Computed values

Formula; Case; Theory; Remark; Hf 4f7/2 core ionization energy (relative to the vacuum level of the surface with no adsorbate, calibrated using one experimental peak) [eV]
hydroxylated (-111) face of monoclinic-phase HfO2 bearing 2.3 terminal and 2.3 bridging OH groups per square nanometer; "surface Hf atom (bonded to 6 O, and to N of the adsorbate; 1.8 Å below the adsorbate-free surface's top heavy atom; one of 2 alike) beside the adsorbed product of the step O-H* + Sb(NMe2)3 → O-Sb(NMe2)2* + HNMe2, coverage 0.76 per nm²"; r²SCAN ΔSCF on r²SCAN+rVV10 geometries; "its lab check passed, but had no case like this; its calibration, in a metal, may not carry over; the product may have lower forms; less sure, as electrons probably drifted into a level that the hole pulls down; less sure for a transition metal in a compound"; 21.38